crystal	space group	functional	volume [Å3/atom]
NbAlRu	Pmma, no. 51	SCAN+rVV10	15.3
AlTeF	P-1, no. 2	PET-MAD-S 1.6+D3(BJ) (machine-learned potential)	22.6